Crystal & Case & Functional & Remark & Result \\
\hline
Ir(111) surface under thermal ALD of Ir with IrH(PF$_{3}$)$_{4}$, HI and H$_{2}$ supplied in turn & doses: 10 Pa for 2 s then 100 Pa for 10 s then 100 Pa for 10 s, with 5 s purges & a mean-field microkinetic model on r2SCAN+rVV10//rev-vdW-DF2 (worse than guessing on published processes) & this model missed its lab check; unlimited, CVD-like growth from an endless supply of gas & net growth per cycle (GPC) of Ir at 100 °C 0.20 atoms/nm² \\
thermally activated ALD of IrSi using IrF$_{6}$/SiH$_{3}$N(CH$_{3}$)$_{2}$ cycles on IrSi(011) terminated by silicon (cell edges b < a < c) & doses: 10 Pa for 2 s then 100 Pa for 10 s, with 5 s purges & a mean-field microkinetic model on r2SCAN+rVV10//rev-vdW-DF2 (worse than guessing on published processes) & this model missed its lab check; some by-products' volatility is assumed; saturation is unsure, as dense layers rebuild the surface; self-limited growth, off the film's composition; the amount may depend on the film's assumed reach & net growth per cycle (GPC) of Ir at 200 °C 6.5 atoms/nm²; net growth per cycle (GPC) of Si at 200 °C 11 atoms/nm²; net growth per cycle (GPC) of Ir at 300 °C 4.6 atoms/nm²; net growth per cycle (GPC) of Si at 300 °C 7.7 atoms/nm² \\